DFT results

Li2Cr3PaN6 (space group C2/m)
functional: DFT (r2SCAN)
mean atoms-in-molecules (AIM) basin volume for Li: 3.0 Å³
mean atoms-in-molecules (AIM) basin volume for Cr: 7.6 Å³
mean atoms-in-molecules (AIM) basin volume for Pa: 15.6 Å³
mean atoms-in-molecules (AIM) basin volume for N: 12.2 Å³

Ta-Cr-Pt compound TaCrPt6 (space group No. 123)
functional: DFT (r2SCAN)
mean atoms-in-molecules (AIM) basin volume for Ta: 11.4 Å³
mean atoms-in-molecules (AIM) basin volume for Cr: 10.0 Å³
mean atoms-in-molecules (AIM) basin volume for Pt: 16.8 Å³

Ni2CuZn3 (space group P4/mmm)
functional: DFT (r2SCAN)
mean atoms-in-molecules (AIM) basin volume for Ni: 12.0 Å³
mean atoms-in-molecules (AIM) basin volume for Cu: 12.6 Å³
mean atoms-in-molecules (AIM) basin volume for Zn: 11.5 Å³

Sc-Zr-Ti-Co compound ScZr2TiCo2 (space group No. 72)
functional: DFT (r2SCAN)
mean atoms-in-molecules (AIM) basin volume for Sc: 11.5 Å³
mean atoms-in-molecules (AIM) basin volume for Zr: 17.8 Å³
mean atoms-in-molecules (AIM) basin volume for Ti: 11.4 Å³
mean atoms-in-molecules (AIM) basin volume for Co: 23.8 Å³